bare Mo(110) versus amorphous Si3N4 with 4.3 F and 4.3 NH per nm², initial uptake of MoF6 with no inhibitor, precursor partial pressure 10 Pa by transition-state theory on r2SCAN+rVV10 (no better than guessing on published processes) (remark: this method missed its lab check on sticking probabilities; first steps on ideal surfaces, not a film's selectivity; one patch of a glass that a learned potential made; the limits are for a further step that takes 1 s or no time; the slab has a lower form; this approach missed its lab check on selectivity; uptake on Mo(110) may be too high) -> lower limit of log10 of the uptake rate on Mo(110) over that on fluorinated Si3N4 (250 °C) 0.0, lower limit of log10 of the uptake rate on Mo(110) over that on fluorinated Si3N4 (400 °C) 0.0, lower limit of log10 of the uptake rate on Mo(110) over that on fluorinated Si3N4 (550 °C) 0.0, upper limit of log10 of the uptake rate on Mo(110) over that on fluorinated Si3N4 (250 °C) 6.2, upper limit of log10 of the uptake rate on Mo(110) over that on fluorinated Si3N4 (400 °C) 7.3, upper limit of log10 of the uptake rate on Mo(110) over that on fluorinated Si3N4 (550 °C) 6.7